Simulation summary

r²SCAN gives La₂V₃N (space group #129) (no spin) a cell volume per atom of 21.3 Å³ per atom.